Simulation summary

Compound & Symmetry & Method & Remark & Result \\
\hline
AuPdO$_{2}$ & P6$_{3}$/mmc, hexagonal & r²SCAN & metallic, and in good metals electrons carry most of the heat & bulk/shear modulus ratio 5.98; speed of sound (transverse waves) 1.61 km s⁻¹; average acoustic velocity 1.82 km s⁻¹; T$_{D}$ 228 K; minimum lattice thermal conductivity 0.74 W/m·K \\
Bi$_{4}$PtPd$_{3}$ & Cm, monoclinic & r²SCAN & - & main component V$_{zz}$ of the EFG tensor at Pt 5.51 ×10²¹ V/m²; EFG asymmetry (Pt) 0.83 \\